Simulation summary

PBEsol predicts that HgMg3O4 (space group R-3m) has a formation energy per atom of -2.08 eV per atom.
r²SCAN+rVV10 predicts that Mg4ZrAg (space group P4/mmm) has a mean atomic volume of 20.5 Å^3/atom.